AlH3 (space group R-3c), (11-20) surface, 4.5 Å film
functional: PBE0@PBE
EA: 2.62 eV